Computed values

crystal; system; functional; mean Ir–O bond distance [angstrom]; shortest intermolecular C···H distance [angstrom]; shortest intermolecular O···H distance [angstrom]; shortest intermolecular d(H···H) [angstrom]
solid Ir(C7H9O2)3 (C7H9O2 has SMILES CC(=O)C1=C([O-])CCC1); molecular solid in P21/c, primitive cell of 4 formula units, assumed to pack like the corresponding aluminum compound; rev-vdW-DF2; 2.025; 2.49; 2.24; 2.11